DFT results

MgCu [Pm-3m, #221] by r²SCAN => net spin moment 0.0 μ_B/atom
vanadium diphosphide (VP2) [C2/m, #12] by r²SCAN+rVV10 => net spin moment 0.0 μ_B/atom